Computed values

PBEsol predicts that ZrRhAs [F-43m] has a bulk modulus of 164 GPa.

PBEsol predicts that RhCuAl4 [No. 156] has a bulk modulus of 111 GPa.

PBEsol gives Ni2AgAl3 [No. 123] a bulk modulus of 144 GPa.

PET-OMat-S (machine-learned potential) predicts that Al4BAs3P2 [No. 160] has a bulk modulus of 79 GPa.

HSE06 predicts that ZrTi2B6 [R-3m] has a bulk modulus of 263 GPa.

SevenNet-l3i5+D3(BJ) (machine-learned potential) predicts that Al2NP [No. 26] has a bulk modulus of 114 GPa.

PET-OMat-S (machine-learned potential) predicts that Mo4Pt3Rh [No. 35] has a bulk modulus of 260 GPa.

HSE06 predicts that BaYPt2 [No. 123] has a bulk modulus of 68 GPa.

PBEsol gives KTlSeS [No. 46] a bulk modulus of 23 GPa.

PBEsol gives Cu2B2STe3 [No. 5] a bulk modulus of 88 GPa.

HSE06 predicts that AlBNSb [No. 25] has a bulk modulus of 110 GPa.

PBEsol predicts that Sc2Ga [No. 139] has a bulk modulus of 73 GPa.